Simulation summary

rhombohedral Hf2PtNiSn2 [R3m], (11-20) facet, 6.6-Å-thick slab by PBEsol -> surface energy per unit area 2.04 J/m2
trigonal Ti3Al3Si2C4 [P3m1], neutral V_Si center (site 2 of 2), cell size N_atoms = 48 by PBEsol -> mean density of states in a window of roughly ±0.4 eV centred on EF 0.267 states/eV per atom
rhombohedral Zn2SSe [R3m], (11-20) facet, 5.9-Å-thick slab by CHGNet 0.3.0+D3(BJ) (machine-learned potential) -> surface energy per unit area 0.55 J/m2
rhombohedral NaLiNb2O6 [R3], neutral Nb_i center, vs. pure elements, 40 atoms/cell by MACE-MPA-0 (machine-learned potential) -> ΔEf 1.21 eV